formula	space group	functional	remark	formation energy [eV per atom]	observed
monoclinic InSbS3	#12	PBE+D3(BJ)	-	-0.48	-
rhombohedral K2Co3TiF12	#166	PBE+U	-	-2.91	-
Ge3Si	P-4m2	LDA	-	0.01	-
monoclinic InSc3O6	#8	PBE	-	-2.94	-
monoclinic TaSbV2O10	#6	LDA	-	-2.44	-
SnO2	Fddd	WC	doubtful: it includes the strain energy of another functional's geometry	-1.28	SnO2 (cassiterite, P42/mnm): formation enthalpy = -581 kJ/mol (298 K)
tetragonal RuAl2	#139	PBEsol	-	-0.66	-
ReNi2Zn	Pmmm	PET-OMat-S (machine-learned potential)	-	-0.01	-
orthorhombic ordered Si1.5Ge0.5C	#44	LAK	doubtful: it includes the strain energy of another functional's geometry	0.19	-
Mg3SSeTe	Imm2	PBE	doubtful: it includes the strain energy of another functional's geometry	-1.16	-
ZrGe2SiO8	C2	PBE	-	-2.29	-
orthorhombic TiHf2NbO8	#47	AM05	doubtful: it includes the strain energy of another functional's geometry	-3.05	-
Cd4SSe3	Cm	MACE-MPA-0 (machine-learned potential)	-	-0.64	-
cubic ScPb2PS6	#225	PET-MAD-S 1.6 (machine-learned potential)	-	-0.54	-
monoclinic Ge11Sn	#8	r2SCAN	-	0.02	-
orthorhombic BaSrCuO3	#44	PBE+rVV10L	doubtful: it includes the strain energy of another functional's geometry	-2.03	-